Simulation summary

[r2SCAN on r2SCAN+rVV10 geometries] p(2×2)-O/Ir(111) (0.25 ML, fcc hollow), C atom (in C9H15Pt; bonded to 3 H and Pt; 5.4 Å above the adsorbate-free surface's top heavy atom) of the adsorbed product of the step Pt(MeCp)Me3 → C9H15Pt* + H* (Pt(MeCp)Me3 dissociates at a C-H bond of the ring's methyl), coverage 0.98 × 10¹⁴ cm⁻² (remark: the product may have lower forms): Bader charge on C in the ground state = -0.07 e
[transition-state theory on r2SCAN+rVV10] W monomer on a monolayer of Ir strained pseudomorphically to Ru(0001) (remark: not checked against measurements; the added element's arrangement is assumed): site-to-site jump frequency per path along the easiest direction at 25 °C = 5.2 s⁻¹, site-to-site jump frequency per path along the easiest direction at 100 °C = 1200 s⁻¹, site-to-site jump frequency per path along the easiest direction at 250 °C = 600000 s⁻¹, site-to-site jump frequency per path along the easiest direction at 400 °C = 1.9e+07 s⁻¹
[optB88-vdW//r2SCAN+rVV10] amorphous SiO2 with 4.1 OH per nm², carrying the product of O-H* + Mo(cht)(CO)3 → O-Mo(CO)3(cht·H)*, reaction Mo(CO)3(cht·H)* + H2 → MoH(CO)3* + cht·H2, 1.45 nm² cell (remark: not checked against measurements; one patch of a glass that a learned potential made; the slab has a lower form): activation energy E_a referenced to the adsorbed state = 1.19 eV, transition-state energy referenced to the reactants at infinite separation = 1.01 eV, ΔE_rxn (separated reactants → adsorbed products) = 0.16 eV, energy of the separated products relative to the separated reactants = 1.45 eV, reaction energy between isolated reactants and isolated products, surface annealed = 1.13 eV, energy of desorption of the volatile product = 1.29 eV
[r2SCAN+rVV10] clean C54-TiSi2(001) slab, surface Ti atom (bonded to 7 Si, and to C of the adsorbate; 0.1 Å above the adsorbate-free surface's top heavy atom) beside intact adsorbed AlMe3, coverage 0.64 × 10¹⁴ cm⁻² (remark: the thin slab distorts; the surface is metastable, as it has a lower form; a bond of the surface opens): shortest Ti–Si bond length = 2.53 Å, Ti-Si bond length (max) = 2.80 Å, r(Ti_surf–C_ads) = 2.35 Å
[HSE] an adatom of Sb on free-standing monolayer InSe (remark: lacks dispersion, which matters here; not checked against measurements): E_f(q = 0), referenced to bulk Sb = 2.45 eV
[LAK on r2SCAN geometries] a-InGaZnO4, O atom (bonded to 2 Ga and 1 Zn; 2.62 Å from the defect) at an O vacancy holding two H (charge +2; as one H on metal and a hydroxyl; the missing O was bonded to 1 In and 2 Ga; nearest metals Ga at 1.9 Å, Ga at 2.1 Å, In at 2.3 Å, Zn at 2.9 Å and Zn at 3.1 Å) (remark: such values missed their lab check; a learned potential made the glass; includes a lasting rearrangement of the glass): ¹⁷O quadrupolar coupling constant C_Q = 4.32 MHz
[RPBE//rev-vdW-DF2] SiH2CH2CHCH2* → SiHCH2CHCH2* + H* on the Si-terminated CoSi2(111) surface (remark: not checked against measurements): reaction energy for separately adsorbed reactants and products = -0.25 eV
[ωB97M-V//ωB97X-D3(BJ)] gaseous SbF2Cl, name: chlorodifluoroantimony: positive-ion energy change on relaxing from the neutral's geometry = -0.28 eV, anion relaxation energy (E_relaxed − E_neutral geometry) = -1.32 eV